Compound; Space group; Case; Method; Remark; Result
ordered CdTe₀.₁₂₅S₀.₈₇₅; F4̄3m; -; MPB, on r2SCAN with the gap of HSE06; -; minimum pitch between two waveguides at 1550 nm 1771 nm
Tl₂AlF₅; P4/mmm; gap: HSE06, wavelength: 589, thickness: 500; an independent-particle absorption spectrum with spin-orbit coupling (r2SCAN, with HSE06's shift); -; "calculated absorption onset relative to the band gap with spin–orbit coupling 0.08 eV; real part of the complex refractive index at 589 nm including spin-orbit effects 1.74; optical birefringence at λ = 589 nm with spin-orbit interaction 0.053"
ScGeTe₄; Cmc2₁; -; HSE06+D3; -; "D_calc 6.44 g/cc; energy relative to competing phases 48 meV/atom"
ZnBeTe₂; P4̄m2; -; r2SCANh; without LO-TO splitting; highest-frequency Γ mode without LO–TO splitting 467 cm-1
Ca2HoZn3; P4/mmm; (001) surface; DFT (r2SCAN); -; surface energy per unit area 0.98 J m⁻²
Ca₂LaRuO₆; Pc; -; DFT (r2SCAN); -; K_0 141 GPa
AgCu₂SbTe₄; I4̄; -; HSEsol; -; "D_calc 6.29 g/cc; energy relative to competing phases 28 meV/atom"
Rb₂Sb₄S₇; P2₁/c; -; hybrid DFT (HSE06); -; calculated VBM–CBM gap 1.86 eV